Calculated properties

Task: estimate the LDA result for HfRuNiAl (F-43m).
Answer: lowest q = 0 optical phonon frequency ν_opt (minus sign if imaginary) 191.8 cm^-1